Calculated properties

With PBEsol, we obtain for neutral Si_Ag (next to 2 Ag, 3 Ge, 1 Si and 6 Ti) in Ag2 Ge1 Si1 Ti2 in Pmn2₁, #31 (24-atom supercell, referenced to the pure elements) an energy of formation of 0.04 eV.
With LDA, we obtain for neutral V_Se in a sheet of S4 Se2 Zr3 (27-atom supercell, referenced to the pure elements) (remark: doubtful: it includes the strain energy of another functional's geometry) an energy of formation of 2.54 eV.
With PBE, we obtain for neutral Ni_Si in Ni1 Pt1 Si1 in I4̄m2, #119 (24-atom supercell, referenced to the pure elements) an energy of formation of 2.35 eV.
Calculations on neutral Sb_Mg in trirutile magnesium antimonate (36-atom supercell, referenced to the pure elements) with PET-OMat-S (machine-learned potential) yield an energy of formation of 5.58 eV.
Calculations on neutral Alᵢ in ordered In₀.₇₅Al₀.₂₅Sb in P3m1, #156 (32-atom supercell, referenced to the pure elements) with PBE+D3(BJ) (remark: doubtful: it includes the strain energy of another functional's geometry) yield an energy of formation of 1.27 eV.
With MACE-MPA-0 (machine-learned potential), we obtain for a neutral Ga-on-In antisite (site 2 of 2) in In2AlGaS6 in R3 (30-atom cell, from the pure elements) an energy of formation of 0.12 eV.
With PET-OMat-S+D3(BJ) (machine-learned potential), we obtain for neutral Teᵢ in ordered In₀.₂₅Ga₀.₇₅Te in P3m1, #156 (32-atom supercell, referenced to the pure elements) an energy of formation of 1.25 eV.
With PBE, we obtain for a neutral Ga vacancy in GaAs in P-3m1 (36-atom cell, As-rich) an energy of formation of 1.29 eV.
Calculations on neutral Cu_Al in Al2 Co1 Cu1 in P4/mmm, #123 (32-atom supercell, referenced to the pure elements) with PW91 (remark: doubtful: it includes the strain energy of another functional's geometry) yield an energy of formation of 0.90 eV.
With PBEsol, we obtain for neutral Bᵢ in O4 Ti1 V1 in Cmmm, #65 (24-atom supercell, referenced to the pure elements) (remark: doubtful: it includes the strain energy of another functional's geometry) an energy of formation of -1.46 eV.
With MACE-MPA-0 (machine-learned potential), we obtain for neutral Te_Pb in rock salt lead telluride (Te-rich case, periodic cell with 32 atoms) an energy of formation of 0.66 eV.
Calculations on a neutral Cu interstitial in W2S3Te in P3m1 (24-atom cell, from the pure elements) with MACE-MPA-0+D3(BJ) (machine-learned potential) yield an energy of formation of 0.84 eV.